Calculated properties

A Ga atom (neighbours O at 1.84, 1.86, 1.91 and 1.94 Å; nearest metal Ga at 2.81 Å; 4.01 Å from the defect) at an O vacancy holding two H (charge +1; as H2; the missing O was bonded to 1 Ga and 2 Zn; nearest metals Ga at 1.8 Å, Zn at 2.6 Å, Zn at 2.8 Å, In at 3.1 Å and Ga at 3.7 Å) in low-density a-InGaZnO₄ (ρ = 4.75 g/cm³) was studied in LAK on r2SCAN geometries (remark: a learned potential made the glass; the structure isn't a minimum in HSE06; this form is never the stable one in HSE06), where its integrated s spin density within the atom's PAW sphere equals 0.001 electrons, its p-projected spin density integrated over the atomic PAW sphere equals -0.001 electrons and its on-site d spin population (PAW sphere) equals 0.002 electrons.